r2SCAN+rVV10 predicts that the (110) surface of ScZrRuCo (F-43m) (11.2 Å film) has a WF of 4.16 eV.
r2SCAN+SOC predicts that the (010) facet of ordered Ba₁.₅Sr₁.₅Mg (#71) (d_slab = 8.9 Å) has a WF of 2.49 eV.
DFT-HSE06 gives the (001) facet of ZrTa₅Ru₆ (#10) (d_slab = 13.6 Å) a WF of 4.79 eV.
DFT-HSE06 predicts that the (112̄0) facet of ordered SrMg₀.₅Zn₀.₅ (#160) (d_slab = 7.1 Å) has a WF of 2.89 eV.
DFT-HSE06 predicts that the (100) facet of IrPt₄Pd₃ (#139) (d_slab = 3.9 Å) has a WF of 5.47 eV.
DFT (LDA) gives the (101) facet of Ni₂TlSe₂ (#139) (d_slab = 3.7 Å) a WF of 4.51 eV.
HSE12 gives the (010) facet of Mg₂NiGa₃ (#63) (d_slab = 12.7 Å) a WF of 3.95 eV.
DFT-PBEsol predicts that the (101) facet of Ca₅Ga (#123) (d_slab = 10.9 Å) has a WF of 2.78 eV.
DFT-r2SCAN gives the (001) surface of Fe2Pd8Au (C2/m) (11.8 Å film) a WF of 4.46 eV.
DFT (LDA) predicts that the (110) facet of WIr (#123) (d_slab = 5.8 Å) has a WF of 5.10 eV.
DFT-r2SCAN predicts that the (112̄0) facet of Co₂PtNiCu₄ (#156) (d_slab = 3.8 Å) has a WF of 4.55 eV.
r2SCAN+D3(BJ)-ATM gives the (110) facet of Zr₄Ta₂C₅ (#12) (d_slab = 9.3 Å) a WF of 2.70 eV.